Calculations on a (100) slab of Be4B (P4/nmm, #129) (6.7 Å thick film) with PBEsol yield a density of states within about 0.2 eV of the Fermi level of 0.185 states/eV per atom. With WC, we obtain for the (110) surface of MnCo3Al4 (P4/mmm) (4.0 Å film) a density of states within about 0.2 eV of the Fermi level of 1.158 states/eV per atom and a largest spin moment on one atom of 3.129 μB. Calculations on the (010) surface of Pt2GeBi (Pbcm) (7.3 Å film) with HSE06 yield a density of states within about 0.2 eV of the Fermi level of 0.258 states/eV per atom. Calculations on a (001)-oriented slab of VHf4C5 (~11 Å slab cut parallel to {100} of the cubic parent structure, with B occupying the outermost C sites) with PBEsol (remark: doubtful) yield a density of states within about 0.2 eV of the Fermi level of 0.382 states/eV per atom. With HISS, we obtain for In2PdZr (Cmcm, #63) a density of states within about 0.2 eV of the Fermi level of 0.444 states/eV per atom. With LDA, we obtain for a (0001) slab of Al2ZnNi2 (P-3m1, #164) (14.6 Å thick film) a density of states within about 0.2 eV of the Fermi level of 0.476 states/eV per atom. Calculations on a (10-11) slab of Ga2InAu4 (R-3m, #166) (3.6 Å thick film) with r2SCAN+SOC yield a density of states within about 0.2 eV of the Fermi level of 0.295 states/eV per atom. With optB86b-vdW, we obtain for ReMoS3Se (Cm, #8) a density of states within about 0.2 eV of the Fermi level of 0.493 states/eV per atom. Calculations on a (001)-oriented slab of BiSc3Te2 (film thickness ~12 Å, plane indexed on the ordered lattice, S replacing the outermost Te atoms) with HSE06 yield a density of states within about 0.2 eV of the Fermi level of 0.621 states/eV per atom. With HSE06, we obtain for the (010) surface of Pd3Ni2 (C2/c) (13.1 Å film) a density of states within about 0.2 eV of the Fermi level of 0.307 states/eV per atom, a spin polarisation near the Fermi level of -23.37 % and a largest spin moment on one atom of 1.429 μB. With HSE06, we obtain for a (100) slab of Cu3Pt4 (I4/mmm, #139) (6.8 Å thick film) a density of states within about 0.2 eV of the Fermi level of 0.425 states/eV per atom. Calculations on a (11-20) slab of VTi2ZrN4 (R-3m, #166) (6.0 Å thick film) with HISS yield a density of states within about 0.2 eV of the Fermi level of 0.315 states/eV per atom. Calculations on a (110) slab of RhMnZr2 (P4/mmm, #123) (9.0 Å thick film) with HISS (remark: doubtful) yield a density of states within about 0.2 eV of the Fermi level of 0.513 states/eV per atom. With r2SCAN, we obtain for a (001) slab of SnPt8 (I4/mmm, #139) (4.0 Å thick film) a density of states within about 0.2 eV of the Fermi level of 1.100 states/eV per atom. Calculations on AlIn2Sb3 (Cm, #8) with HSE06 yield a density of states within about 0.2 eV of the Fermi level of 0.358 states/eV per atom. With r2SCAN, we obtain for GaZn4Pt5 (P4/mmm, #123) a density of states within about 0.2 eV of the Fermi level of 0.219 states/eV per atom. Calculations on a (100) slab of Bi2Y2Ba2S (I4/mmm, #139) (12.9 Å thick film) with rev-vdW-DF2 yield a density of states within about 0.2 eV of the Fermi level of 0.935 states/eV per atom. With r2SCAN, we obtain for a (100) slab of MoWVGe6 (Fmm2, #42) (7.0 Å thick film) a density of states within about 0.2 eV of the Fermi level of 0.587 states/eV per atom, a spin polarisation near the Fermi level of -7.55 % and a largest spin moment on one atom of 2.192 μB. With WC, we obtain for a (10-10) slab of In3NiRh2 (P-3m1, #164) (7.8 Å thick film) a density of states within about 0.2 eV of the Fermi level of 0.518 states/eV per atom. With LDA, we obtain for a (100) slab of Al4CoSc2Ge2 (I4/mmm, #139) (6.0 Å thick film) a density of states within about 0.2 eV of the Fermi level of 0.578 states/eV per atom. With LDA, we obtain for Cr2B (I4/mcm, #140) a density of states within about 0.2 eV of the Fermi level of 0.903 states/eV per atom. With SOGGA, we obtain for a (11-20) slab of Zr4Sb2AsP (P-3m1, #164) (9.6 Å thick film) a density of states within about 0.2 eV of the Fermi level of 0.490 states/eV per atom. Calculations on SrNi2Si2 (I4/mmm) with rMS-RPBEl yield a density of states within about 0.2 eV of the Fermi level of 0.571 states/eV per atom. Calculations on NiIr2Ge4 (C2/m, #12) with BEEF-vdW yield a density of states within about 0.2 eV of the Fermi level of 0.352 states/eV per atom.